{"compound": "niobium mononitride", "space_group": "I4_1md", "method": "MACE-MPA-0 (machine-learned potential)", "G_VRH [GPa]": 161.7, "VRH-averaged elastic modulus E [GPa]": 421.1, "C11 [GPa]": 646.1, "C12 [GPa]": 225.5, "C13 [GPa]": 218.7, "C33 [GPa]": 578.2, "expt.": "NbN (phase not stated): shear modulus 156 GPa (isotropic average), Young's modulus 493 GPa"}
{"compound": "SnS2", "space_group": "Fd-3m", "system": "+0.75% biaxial strain in the (001) plane", "method": "DFT (PBE)", "average volume per atom [A^3/atom]": 24.6}
{"compound": "Sc3InGaN5", "space_group": "I4mm", "system": "[001] axis strained uniaxially by +1%", "method": "DFT (PBE)", "elastic strain energy [meV atom⁻¹]": 0.796, "stress along the uniaxial loading direction (positive for tension) [GPa]": 2.165}
{"compound": "Nb3W2Mo", "space_group": "P3m1", "system": "[11-20] axis strained uniaxially by +1.6%", "method": "DFT (PBE)", "average volume per atom [A^3/atom]": 17.0}
{"compound": "YAlN2", "space_group": "R3m", "method": "LAK", "directionally averaged hole effective mass (harmonic mean) [m₀]": 2.586}
{"compound": "Y3Sc2InN6", "space_group": "Cm", "method": "DFT (PBEsol)", "average volume per atom [A^3/atom]": 13.0}
{"compound": "TaZrSe4", "space_group": "P2/m", "method": "PBE+D3(BJ)", "average volume per atom [A^3/atom]": 22.4}
{"compound": "ordered Sn0.125Si0.875", "space_group": "Pmm2", "method": "r2SCAN meta-GGA", "G_VRH [GPa]": 60.16, "VRH-averaged elastic modulus E [GPa]": 146.7, "ν_VRH": 0.219, "Vickers hardness predicted by an empirical model [GPa]": 9.084, "longitudinal acoustic velocity (polycrystalline average) [km/s]": 7.449}
{"compound": "Sc2O3", "space_group": "P-3m1", "method": "DFT (PBE)", "CBM effective mass [m₀]": 0.95}
{"compound": "KCdLuH6", "space_group": "P3m1", "method": "DFT (PBEsol)", "enthalpy of formation [eV per atom]": -0.08}
{"compound": "CsKTeCl6", "space_group": "F-43m", "method": "PET-MAD-S 1.6 (machine-learned potential)", "longitudinal acoustic velocity (polycrystalline average) [km/s]": 2.687, "polycrystalline transverse sound velocity [km/s]": 1.512, "Debye temperature from elastic constants [K]": 159.6}
{"compound": "Y3ScHg4", "space_group": "Im-3m", "method": "DFT (PBE)", "computed Eg [eV]": 0.00}